Computed values

Crystal & Case & Functional & Remark & Result \\
\hline
non-crystalline SiO$_2$ with 4.1 surface OH groups per square nanometer & bis(cyclopentadienyl)dihydridomolybdenum adsorbed on a full inhibitor layer of (dimethylamino)trimethylsilane (bound by SiMe3(NMe2) + H* → SiC3H9* + C2H7N; 2.8 per nm²), surface cell area 1.45 nm² & transition-state theory on HSE06-D3(BJ)//r2SCAN+rVV10 & not checked against measurements; one patch of a glass that a learned potential made; the slab has a lower form; with estimated vibrations & molecular desorption activation energy from the local Arrhenius slope at 250 °C 0.53 eV; log10(k$_{des}$/s⁻¹) for molecular desorption at 150 °C 10.7; log10(k$_{des}$/s⁻¹) for molecular desorption at 250 °C 11.9; log10(k$_{des}$/s⁻¹) for molecular desorption at 350 °C 12.7 \\
clean Ru(0001) & NH3 adsorbed on a full inhibitor layer of aniline (bound by aniline → C6H6N* + ½ H2; 1.9 per nm²), surface cell area 1.57 nm² & transition-state theory on r2SCAN+rVV10 & this method missed its lab check on layers' densities and losses & molecular desorption activation energy from the local Arrhenius slope at 250 °C 0.86 eV; log10 of the frequency factor for molecular desorption in s⁻¹ at 250 °C 17.0; log10(k$_{des}$/s⁻¹) for molecular desorption at 150 °C 6.7; log10(k$_{des}$/s⁻¹) for molecular desorption at 250 °C 8.7; log10(k$_{des}$/s⁻¹) for molecular desorption at 350 °C 10.0; log10(k$_{des}$/s⁻¹) for molecular desorption at 450 °C 10.9 \\